We ran r2SCAN on a (001) slab of LaCo2B2 (I4/mmm) (no spin) and found that its surface energy γ is 1.59 J/m2.
When a (111) slab of MnCo3Ga4 (P4/mmm) is calculated with r2SCAN, the surface energy γ is 1.56 J/m2.
We ran r2SCAN on the (100) surface of BaLaMgRuO6 (I-4) and found that its surface energy γ is 1.25 J/m2.
We ran r2SCAN on a (11-1) slab of Na6Ge2S7 (C2/c) and found that its surface energy γ is 0.34 J/m2.
We ran r2SCAN on a (0001) slab of Nb2Ga4C5 (R-3m) and found that its surface energy γ is 0.46 J/m2.
We ran r2SCAN on a (-112) slab of Sr2CaLa2Zr3O12 (P1) and found that its surface energy γ is 1.25 J/m2.
We ran r2SCAN on a (20-21) slab of CaAl2Si2-type BaCd2As2 and found that its surface energy γ is 0.52 J/m2.
We ran r2SCAN on a (331) slab of Mn2FeGe (F-43m) and found that its surface energy γ is 1.67 J/m2.
When a (001) slab of NaTlS3 (Cm) is calculated with r²SCAN+rVV10 (remark: may be polar), the surface energy γ is 0.30 J/m2.
We ran r2SCAN on a (10-12) slab of ErZnAl (P6_3/mmc) and found that its surface energy γ is 1.18 J/m2.
When the (010) surface of Zr3Ag4Zn2 (Cccm) is calculated with r²SCAN+rVV10, the surface energy γ is 1.95 J/m2.
We ran r2SCAN on a (31-1) slab of Ti5N2 (C2/c) and found that its surface energy γ is 2.52 J/m2.
We ran r2SCAN on a (100) slab of Cu2MgSiSe2S2 (C2) and found that its surface energy γ is 0.37 J/m2.
We ran r2SCAN on a (121) slab of γ-Ca2SiO4 (Pnma) and found that its surface energy γ is 1.19 J/m2.
When a (311) slab of Fe6Ga2B (Fm-3m) is calculated with r2SCAN, the surface energy γ is 1.80 J/m2.
We ran r2SCAN on the (100) surface of HfV2O7 (Pa-3) and found that its surface energy γ is 0.56 J/m2.
We ran r2SCAN on a (11-1) slab of Cu2HgSiSeS3 (Cm) and found that its surface energy γ is 0.43 J/m2.
We ran r2SCAN on a (101) slab of NiPtGe2 (P2_1/m) (no spin) and found that its surface energy γ is 1.30 J/m2.
When a (-111) slab of Sr3Al3N5 (P-1) is calculated with r2SCAN, the surface energy γ is 1.18 J/m2.
We ran r2SCAN on a (11-1) slab of V5C2 (C2/c) and found that its surface energy γ is 2.96 J/m2.
When the (100) surface of Li2ZnF4 (C2/m) is calculated with r2SCAN, the surface energy γ is 0.28 J/m2.
When a (101) slab of LaAu3In4 (P4/mmm) is calculated with r²SCAN+rVV10, the surface energy γ is 1.07 J/m2.
When a (110) slab of Cu2HgSiTe3Se (Cm) is calculated with r2SCAN, the surface energy γ is 0.35 J/m2.
We ran r2SCAN on the (311) surface of Fe7PtN2 (Fm-3m) and found that its surface energy γ is 2.11 J/m2.
When a (10-12) slab of SrBi2O6 (P-31m) is calculated with r²SCAN+rVV10, the surface energy γ is 1.19 J/m2.
We ran r²SCAN+U on a (010) slab of BaNd2NiO5 (Immm) and found that its surface energy γ is 0.88 J/m2.
We ran r2SCAN on the (0001) surface of Ca3(BO3)2 (R-3c) and found that its surface energy γ is 0.68 J/m2.
We ran r²SCAN+rVV10 on a (012) slab of BiInS2 (Pmc2_1) (remark: perhaps lowered by a distortion) and found that its surface energy γ is 0.49 J/m2.
We ran r²SCAN+rVV10 on a (131) slab of RbAgHfSe3 (Cmcm) and found that its surface energy γ is 0.48 J/m2.
We ran r2SCAN on a (01-12) slab of Na2Sr2Ag15 (R-3m) and found that its surface energy γ is 0.76 J/m2.
When a (0001) slab of Ca4S3 (R-3m) is calculated with r²SCAN+rVV10, the surface energy γ is 0.80 J/m2.
We ran r²SCAN+rVV10 on a (112) slab of Cu2BeSnTe4 (I-4) (remark: may be polar) and found that its surface energy γ is 0.51 J/m2.